DFT results

bare, unpassivated (10-10) AlN, B atom (bonded to 3 F, and to N of the surface) of intact adsorbed BF3, adsorbed at an areal density of 1.08/nm² by r²SCAN on r²SCAN+rVV10 geometries (remark: at best metastable, as a reacted form is lower; a bond of the surface opens) => Bader charge of B (ground state) 2.39 e, Bader charge of B (with the core hole, counting its charge) 1.88 e, adsorbate's gain of Bader electrons with the core hole (which overstates the charge transfer) 0.83
amorphous W2C with one added B atom, largest-void insertion with ionic relaxation, mean of the per-site values by DFT (r2SCAN) (remark: a learned potential made the glass) => Bader charge of B (at the easiest hop's saddle) -0.37 e, Bader volume of B (at the easiest hop's saddle) 8.3 Å³, magnetic moment of B (at the easiest hop's saddle) 0 μB, distance from B to its nearest atom (at the easiest hop's saddle) 1.95 Å
TiSi2 (No. 63), migration of the B interstitial, B kick-out mechanism on the Si sublattice, rate-limiting saddle for three-dimensional diffusion, 3 Si and 1 Ti around B, host Si relaxed off-site by DFT (r2SCAN) => Bader charge of B -1.62 e, Bader volume of B 12.8 Å³
c-BN, H–Mg complex (H_{i}–Mg_{B}), charge state -2 by DFT (r2SCAN) => Bader charge of B (one atom 1.6 Å from the defect's centre) 2.12 e, Bader charge of N (mean over 3 atoms 1.8 Å from the defect's centre) -2.24 e, Bader charge of B (mean over 2 atoms 2.0 Å from the defect's centre) 2.20 e, Bader charge of N (mean over 3 atoms 2.4 Å from the defect's centre) -2.20 e, Bader charge of N (one atom 2.6 Å from the defect's centre) -2.24 e, Bader charge of B (one atom 2.7 Å from the defect's centre) 2.20 e
NbC (No. 225), B interstitial (B_{i}), energetically preferred site, B with 3 C and 1 Nb neighbors by DFT (r2SCAN) => Bader charge of B 1.06 e, Bader volume of B 3.7 Å³
pristine W(110), B atom (in B2H5; bonded to 3 H and B, and to 3 W of the surface) of the adsorbed product of the step B2H6 → H* + B2H5* (B2H6 dissociates at its B-H bond), adsorbed at an areal density of 0.88/nm² by r²SCAN on r²SCAN+rVV10 geometries (remark: the product may have lower forms) => Bader charge of B (ground state) 0.69 e, Bader charge of B (with the core hole, counting its charge) -0.70 e, adsorbate's gain of Bader electrons with the core hole (which overstates the charge transfer) 1.06
Al (No. 225), cleavage along a (111) plane decorated with B interstitials, 1 B per 4 primitive in-plane unit cells (planar density 3.63 × 10¹⁴ cm⁻²), electrically neutral cell, fracture plane between layers 2.30 Å apart, B inside the crystal before fracture by DFT (r2SCAN) => Bader charge of B -3.61 e, shortest B-Al distance 2.122 Å